* Ca5B3O9F (space group Cm): MS1 median optical transition energy 11.14 eV